Calculated properties

r2SCAN+U+rVV10 run on Cl6 Mg1 Ni1 Rb1 [C2, No. 5] finished: hole effective mass at 4 degrees from the crystallographic a direction = 6.8 m_0